| formula | symmetry | theory | remark | result |
|---|---|---|---|---|
| MnPd3Ge2 | Pnma | r²SCAN | the magnetic order is undecided | largest atomic moment 3.97 μB; magnetisation 0.51 T; size of the spin polarisation at Fermi level 25 % |
| ThFeCo<sub>2</sub>Ni<sub>2</sub> | Cmmm | r²SCAN | - | largest atomic moment 2.83 μB; magnetisation 0.00 T; size of the spin polarisation at Fermi level 0.0 %; lead of parallel spins over the best other order -8 meV per magnetic atom |
| manganese uranate | Cmmm | r2SCAN+U | - | largest atomic moment 4.13 μB; magnetisation 0.74 T; lead of parallel spins over the best other order 5 meV per magnetic atom |
| PuCo2Si2 | I4/mmm | r²SCAN | - | largest atomic moment 4.70 μB; magnetisation 0.00 T; size of the spin polarisation at Fermi level 0.0 %; lead of parallel spins over the best other order -78 meV per magnetic atom |